First-principles data

DFT (r2SCAN) predicts that Ti substituting for Sb in KSbO<sub>3</sub> (space group #227) (1 out of 8) has a cell parameter a of 10.49 Å, a mean dopant–neighbour distance over the 6 closest atoms of 1.967 Å and a change in cell volume per atom of -0.067 %.

BLYP predicts that HfCoNiSi<sub>3</sub> (space group #160) has an average DOS within approximately ±0.4 eV of the Fermi level of 0.394 states/eV per atom.

DFT (PBEsol) predicts that NbPd4 (space group I4/m) has an average DOS within approximately ±0.4 eV of the Fermi level of 0.790 states/eV per atom.

hybrid DFT (HSE06) predicts that Zr<sub>3</sub>GaO (space group #63) has a volume of 16.8 Å3/atom.

r2SCAN+SOC gives an AgAl<sub>3</sub>(001) slab (space group #129) (15.8-Å-thick slab) a work function of 4.75 eV.

DFT (r2SCAN) gives Y substituting for Ti in Ti<sub>2</sub>C (space group #227) (3.12% Y doping) a cell parameter a of 8.671 Å, a mean dopant–neighbour distance over the 3 closest atoms of 2.367 Å and a change in cell volume per atom of 1.776 %.

DFT (LDA) predicts that Y2AlCo2Ir (space group C2/m) has a computed energy gap of 0.00 eV.

DFT (PBEsol) predicts that Mn substituting for Ru in B2 TiRu (space group #221) (1 out of 16) (remark: doubtful) has a substitution energy of 0.73 eV.

DFT (r2SCAN) predicts that ZrIrAlGa (space group #36) has an average distance from Al to its 12 nearest neighbors of 2.889 Å.

DFT (r2SCAN) predicts that a MnCo<sub>5</sub>Ga<sub>4</sub>(110) slab (space group #123) (8.0-Å-thick slab) (remark: doubtful) has a surface energy σ of 1.82 J/m2.

hybrid DFT (HSE06) predicts that La<sub>4</sub>NiPd<sub>3</sub>Zn<sub>2</sub> (space group #8) has a volume of 22.5 Å3/atom.

r2SCAN+rVV10 gives Ag<sub>2</sub>HgSnS<sub>2</sub>Se<sub>2</sub> (space group #42) a formation energy of -0.30 eV/atom.

DFT (r2SCAN) gives P substituting for Ge in Mg<sub>8</sub>SiGe<sub>3</sub> (space group #221) (1 out of 6) a cell parameter a of 6.319 Å, a mean dopant–neighbour distance over the 8 closest atoms of 2.771 Å and a change in cell volume per atom of -1.328 %.

vdW-DF-cx predicts that a Sc<sub>6</sub>ReO<sub>12</sub>(10-11) slab (space group #148) (11.7-Å-thick slab) (remark: doubtful: it includes the strain energy of another functional's geometry) has a surface energy σ of 1.59 J/m2.

r2SCAN+D3(BJ) predicts that Si substituting for As (6-fold site) in As<sub>2</sub>SSe<sub>2</sub> (space group #12) (1 out of 12) has a lattice constant b of 3.694 Å, a lattice constant c of 9.358 Å, a mean dopant–neighbour distance over the 6 closest atoms of 2.424 Å and a change in cell volume per atom of -1.197 %.

DFT (PBEsol) gives Mn substituting for Fe (site 3 of 3) in Fe<sub>6</sub>CoPt (space group #123) (8.33% Mn doping) a cell parameter a of 4.049 Å, a lattice constant c of 5.756 Å, a mean dopant–neighbour distance over the 8 closest atoms of 2.541 Å and a change in cell volume per atom of 0.094 %.

hybrid DFT (HSE06) gives a delta-Pd<sub>2</sub>Al<sub>3</sub>(10-10) slab (space group #164) (10.9-Å-thick slab) a work function of 4.58 eV.

r2SCAN+D3(BJ) predicts that Nb substituting for vanadium in NaCaVO<sub>4</sub> (space group #63) (1 out of 4) has a computed largest energy gap near the Fermi level of 4.106 eV and a computed energy separation between the highest filled and lowest empty states of 4.106 eV.

DFT (PBEsol) gives a Ba<sub>9</sub>Ga<sub>4</sub>(110) slab (space group #87) (9.4-Å-thick slab) an average DOS within approximately ±0.2 eV of the Fermi level of 1.371 states/eV per atom.

PBEsol+DMFT predicts that a neutral Cu-on-Ti antisite in TiCuAl<sub>6</sub> (space group #65) (calculated in a cell of 32 atoms) has a largest persistent d-electron local moment in the paramagnet of 0.241 Bohr magnetons and a largest instantaneous d-shell magnetic moment of 1.692 Bohr magnetons.

HSE12+SOC gives a Ta<sub>4</sub>Rh(110) slab (space group #87) (10.1-Å-thick slab) (remark: doubtful: it includes the strain energy of another functional's geometry) a surface energy σ of 3.68 J/m2.

DFT (PBEsol) predicts that a Ti<sub>6</sub>TaCo<sub>5</sub>(001) slab (space group #71) (18.9-Å-thick slab) has a work function of 4.29 eV.

PET-OMAD-S (machine-learned potential) gives ScZr<sub>7</sub> (space group #71) a compression modulus of 81 GPa.

DFT (PBEsol) predicts that TaRhCuNi<sub>3</sub> (space group #160) has an average DOS within approximately ±0.4 eV of the Fermi level of 0.978 states/eV per atom, a G<sub>H</sub> of 115.8 GPa, an aggregate Young's modulus Y (VRH) of 301.1 GPa, a highest zone-center phonon frequency of the computed cell of 433.6 cm-1, a formation energy referenced to the F-43m phases of TaRhNi<sub>4</sub> and TaRhCu<sub>4</sub> of 7.723 meV per atom and a Voigt-Reuss-Hill Poisson ratio ν<sub>VRH</sub> of 0.300.

DFT (LDA) predicts that As substituting for Si (site 1 of 2) in keatite (SiO<sub>2</sub>) (space group #96) (1 out of 12) has a net spin magnetic moment per cell of 1 Bohr magnetons and a maximum site-projected spin moment of 0.226 Bohr magnetons.

rev-vdW-DF2 gives a CaAu<sub>2</sub>GaAl(100) slab (space group #129) (6.5-Å-thick slab) a work function of 4.12 eV.

SCAN gives Hf<sub>2</sub>RhAu<sub>3</sub> (space group #99) an average DOS within approximately ±0.4 eV of the Fermi level of 0.399 states/eV per atom.

PBEsol+DMFT predicts that LiTiTe<sub>2</sub> (space group #164) has a computed energy gap of 0.00 eV.

TM predicts that a Ga<sub>5</sub>P<sub>2</sub>As<sub>2</sub>Sb(100) slab (space group #5) (8.9-Å-thick slab) has an electron affinity χ of 3.89 eV.

hybrid DFT (HSE06) predicts that a neutral Mg-on-In antisite in MgInCl3 (space group Pm-3m) (40-atom cell, from the pure elements) (remark: doubtful: it includes the strain energy of another functional's geometry) has a ΔE<sub>f</sub> of 0.85 eV.

AM05 gives a neutral Ga-on-I antisite (next to 2 Ga, 3 K and 1 Na) in K<sub>2</sub>NaGaI<sub>4</sub> (space group #10) (32-atom cell, chemical potentials of the pure elements) (remark: doubtful: it includes the strain energy of another functional's geometry) a ΔE<sub>f</sub> of 4.20 eV.

r2SCAN+rVV10 gives a 2D slab of Hf<sub>5</sub>S<sub>6</sub>Se<sub>4</sub> (space group #12) (2 layers thick) an energy of cleavage of 0.33 J/m2.